Computed values

r2SCAN run on Pd₄Se(001) (P4̄2₁c, no. 114), 5.6 Å thin film finished: mean nearest-neighbor separation = 2.403 Å, separation of the film's two opposite outermost atomic planes = 5.268 Å, shortest interatomic distance d_min = 2.378 Å
PBEsol run on MnP-type NiSi (Pnma), (100) surface, 12.7 Å film finished: mean nearest-neighbor separation = 2.262 Å, separation of the film's two opposite outermost atomic planes = 11.72 Å, shortest interatomic distance d_min = 2.221 Å
PBE+D3(BJ) run on TaWSe₄ (Pmmn, no. 59), isolated sheet, layer number N = 1 finished: mean nearest-neighbor separation = 2.556 Å, geometric thickness (center to center of the outermost atoms) = 3.406 Å, lattice parameter along the a axis = 3.366 Å, b = 5.838 Å
PBE+D3(BJ) run on InTe (R3m), sheet, 3 layers finished: mean nearest-neighbor separation = 2.825 Å, geometric thickness (center to center of the outermost atoms) = 22.96 Å, average interlayer distance d = 8.682 Å
PBEsol run on SnGeSeTe(010) (Cm, no. 8), 6.3 Å thin film finished: mean nearest-neighbor separation = 2.646 Å, separation of the film's two opposite outermost atomic planes = 4.378 Å, shortest interatomic distance d_min = 2.560 Å
PBE run on Ti₃CuAl₂(001) (P2/m, no. 10), 6.8 Å thin film finished: mean nearest-neighbor separation = 2.619 Å, separation of the film's two opposite outermost atomic planes = 4.622 Å, shortest interatomic distance d_min = 2.528 Å
PBEsol run on B1 BaS(110), 6.8 Å thin film finished: mean nearest-neighbor separation = 3.102 Å, separation of the film's two opposite outermost atomic planes = 4.314 Å, shortest interatomic distance d_min = 3.091 Å
PBEsol run on Hg2Zn3S4Se (Imm2), (010) surface, 7.9 Å film finished: mean nearest-neighbor separation = 2.338 Å, separation of the film's two opposite outermost atomic planes = 6.598 Å, shortest interatomic distance d_min = 2.266 Å
PBE run on InGaAlP3 (Cm), (010) surface, 6.0 Å film finished: mean nearest-neighbor separation = 2.390 Å, separation of the film's two opposite outermost atomic planes = 4.549 Å, shortest interatomic distance d_min = 2.334 Å
PBEsol run on Ge₅S₇Se₃, isolated sheet finished: mean nearest-neighbor separation = 2.422 Å, geometric thickness (center to center of the outermost atoms) = 3.167 Å, lattice parameter along the a axis = 3.454 Å, b = 29.80 Å, average distance from Ge to its 6 nearest neighbors = 2.448 Å
PBE run on HfZrO₄(100) (Cmmm, no. 65), 3.5 Å thin film finished: mean nearest-neighbor separation = 2.059 Å, separation of the film's two opposite outermost atomic planes = 2.565 Å, shortest interatomic distance d_min = 2.049 Å
PBEsol run on Hg₂STe(112̄0) (R3m, no. 160), 8.8 Å thin film finished: mean nearest-neighbor separation = 2.568 Å, separation of the film's two opposite outermost atomic planes = 7.526 Å, shortest interatomic distance d_min = 2.496 Å
PBE run on Ba₂CaOsO₆(110) (Fm3̄m, no. 225), 6.0 Å thin film finished: mean nearest-neighbor separation = 2.120 Å, separation of the film's two opposite outermost atomic planes = 5.070 Å, shortest interatomic distance d_min = 1.813 Å
PBEsol run on MgBC(112̄0) (P6̄m2, no. 187), 4.3 Å thin film finished: mean nearest-neighbor separation = 1.832 Å, separation of the film's two opposite outermost atomic planes = 3.851 Å, shortest interatomic distance d_min = 1.510 Å
PBE run on Zr₂Au(100) (I4/mmm, no. 139), 8.3 Å thin film finished: mean nearest-neighbor separation = 2.941 Å, separation of the film's two opposite outermost atomic planes = 6.391 Å, shortest interatomic distance d_min = 2.897 Å
PBEsol run on Pd₂Au(001) (Cmcm, no. 63), 7.9 Å thin film finished: mean nearest-neighbor separation = 2.739 Å, separation of the film's two opposite outermost atomic planes = 6.000 Å, shortest interatomic distance d_min = 2.721 Å
PBE run on wurtzite BN(112̄0), 12.8 Å thin film finished: mean nearest-neighbor separation = 1.527 Å, separation of the film's two opposite outermost atomic planes = 11.41 Å, shortest interatomic distance d_min = 1.417 Å
PBEsol run on Ta₂NbGe₆(001) (C222, no. 21), 20.3 Å thin film finished: mean nearest-neighbor separation = 2.624 Å, separation of the film's two opposite outermost atomic planes = 18.39 Å, shortest interatomic distance d_min = 2.552 Å
PBEsol run on MgHgO₂(112̄0) (P3m1, no. 156), 8.4 Å thin film finished: mean nearest-neighbor separation = 1.987 Å, separation of the film's two opposite outermost atomic planes = 7.241 Å, shortest interatomic distance d_min = 1.881 Å
PBE run on Li2Mg (Cmcm), (100) surface, 4.9 Å film finished: mean nearest-neighbor separation = 3.006 Å, separation of the film's two opposite outermost atomic planes = 3.462 Å, shortest interatomic distance d_min = 3.006 Å
PBE+D3(BJ) run on Cu2WS4 (P-42m), sheet, 3 layers finished: mean nearest-neighbor separation = 2.261 Å, geometric thickness (center to center of the outermost atoms) = 12.78 Å, average interlayer distance d = 5.084 Å
r2SCAN run on Ga₃AsSb₂(100) (I4̄m2, no. 119), 4.2 Å thin film finished: mean nearest-neighbor separation = 2.513 Å, separation of the film's two opposite outermost atomic planes = 3.176 Å, shortest interatomic distance d_min = 2.387 Å
PBE run on PdNi(112̄0) (P6̄m2, no. 187), 5.4 Å thin film finished: mean nearest-neighbor separation = 2.466 Å, separation of the film's two opposite outermost atomic planes = 4.251 Å, shortest interatomic distance d_min = 2.389 Å
PBEsol run on PdNiSi₂(100) (P2₁, no. 4), 4.5 Å thin film finished: mean nearest-neighbor separation = 2.374 Å, separation of the film's two opposite outermost atomic planes = 2.632 Å, shortest interatomic distance d_min = 2.324 Å
LDA run on PtNiSi₂(010) (Pmc2₁, no. 26), 5.7 Å thin film finished: mean nearest-neighbor separation = 2.285 Å, separation of the film's two opposite outermost atomic planes = 4.459 Å, shortest interatomic distance d_min = 2.257 Å
PBE run on GaAs, (110)-oriented film, thickness of about 10 Å, with substitution of the outermost As by Sb finished: mean nearest-neighbor separation = 2.496 Å, geometric thickness (center to center of the outermost atoms) = 9.089 Å, nearest-neighbor distance between a substituted site and the rest of the film = 2.601 Å
r2SCAN+D3(BJ) run on 4H-CdI₂, isolated sheet, 3L finished: mean nearest-neighbor separation = 3.002 Å, geometric thickness (center to center of the outermost atoms) = 17.34 Å, average interlayer distance d = 6.943 Å
r2SCAN run on Hg₅S₃Te₂(112̄0) (R3m, no. 160), 8.8 Å thin film finished: mean nearest-neighbor separation = 2.537 Å, separation of the film's two opposite outermost atomic planes = 7.663 Å, shortest interatomic distance d_min = 2.463 Å
PBE run on CuInSSe (Cc), (010) surface, 12.2 Å film finished: mean nearest-neighbor separation = 2.373 Å, separation of the film's two opposite outermost atomic planes = 10.45 Å, shortest interatomic distance d_min = 2.217 Å
PBEsol run on Si₂CGe(112̄0) (P6₃mc, no. 186), 3.4 Å thin film finished: mean nearest-neighbor separation = 1.927 Å, separation of the film's two opposite outermost atomic planes = 2.883 Å, shortest interatomic distance d_min = 1.773 Å
PBE run on NbW(100) (Cmmm, no. 65), 9.7 Å thin film finished: mean nearest-neighbor separation = 2.719 Å, separation of the film's two opposite outermost atomic planes = 8.037 Å, shortest interatomic distance d_min = 2.649 Å
LDA run on β-Si3N4 (P63/m), (0001) surface, 5.8 Å film finished: mean nearest-neighbor separation = 1.656 Å, separation of the film's two opposite outermost atomic planes = 4.808 Å, shortest interatomic distance d_min = 1.606 Å